Simulation summary

HSE06 ΔSCF on r²SCAN+rVV10 geometries predicts that a surface As atom (bonded to 3 In, and to Al of the adsorbate; 0.2 Å below the adsorbate-free surface's top heavy atom; one of 2 alike) beside the adsorbed product of the step AlMe3 → AlMe2* + Me* on clean InAs(110) surface (coverage 0.64 × 10¹⁴ cm⁻²) (remark: its lab check passed, but had no case like this; its calibration, in a metal, may not carry over; the product may have lower forms) has an E<sub>B</sub>(As 3d5/2) (adsorbate-free surface E<sub>vac</sub> = 0, calibrated to one experimental line) of 45.36 eV.

PBEsol ΔSCF on r²SCAN+rVV10 geometries gives a surface As atom (bonded to 2 Ga and In, and to O of the adsorbate; 0.6 Å below the adsorbate-free surface's top heavy atom) beside intact adsorbed O3 on clean In<sub>0.5</sub>Ga<sub>0.5</sub>As(110) surface (coverage 0.69 × 10¹⁴ cm⁻²) (remark: its lab check passed, but had no case like this; the alloy is an ordered stand-in; its calibration, in a metal, may not carry over; at best metastable, as a reacted form is lower) an E<sub>B</sub>(As 3d5/2) (adsorbate-free surface E<sub>vac</sub> = 0, calibrated to one experimental line) of 46.60 eV.

HSE06 ΔSCF on r²SCAN+rVV10 geometries gives a surface As atom (bonded to 2 Ga, and to O of the adsorbate; 0.2 Å above the adsorbate-free surface's top heavy atom) beside intact adsorbed RuO4 on clean GaAs(110) surface (coverage 0.74 × 10¹⁴ cm⁻²) (remark: its lab check passed, but had no case like this; partly dissociated, with a bond stretched by over 18%; its calibration, in a metal, may not carry over; a bond of the surface opens) an E<sub>B</sub>(As 3d5/2) (adsorbate-free surface E<sub>vac</sub> = 0, calibrated to one experimental line) of 46.25 eV.